r2SCAN on HSE06 geometries gives the nitrogen-copper pair (N$_\text{O}$–Cu$_\text{i}$) in α-Al$_2$O$_3$ (charge -1, spin 1/2, about C1 symmetry, nucleus: O with 4 Al at 1.81 to 2.08 Å and 1 Cu at 2.29 Å, 2.08 Å from the atom with the most spin) (remark: this charge is never the stable one; in a test radical the isotropic part was over 25% off the all-electron value) a ¹⁷O isotropic hyperfine coupling constant of -146 MHz and an A$_{dip}$(¹⁷O) (A∥ = A$_{iso}$ + 2A_dip) of -13.1 MHz.

PBEsol on HSE06 geometries predicts that In on Hf's site next to Zr on Hf's site in monoclinic HfO2 in P21/c (charge 0, spin 1/2, about C1 symmetry, nucleus: O with 3 Hf at 2.09 to 2.15 Å and 1 O at 2.33 Å, 2.33 Å from the atom with the most spin) has a ¹⁷O isotropic hyperfine coupling constant of -28.8 MHz, an A$_{dip}$(¹⁷O) (A∥ = A$_{iso}$ + 2A_dip) of -46.4 MHz, a quadrupolar coupling constant χ of oxygen-17 of -4.43 MHz and a Voronoi atomic spin population ρ of 0.299 electrons.

DD-PBE0 on HSE06 geometries gives the magnesium-niobium pair (MgZr–NbZr) in baddeleyite (ZrO$_2$) (charge -2, spin 1/2, about C1 symmetry, nucleus: O with 3 Zr at 2.13 to 2.27 Å and 1 Nb at 2.19 Å, 2.19 Å from the atom with the most spin) a ¹⁷O isotropic hyperfine coupling constant of 0.77 MHz, an A$_{dip}$(¹⁷O) (A∥ = A$_{iso}$ + 2A_dip) of -3.04 MHz and a Voronoi atomic spin population ρ of 0.029 electrons.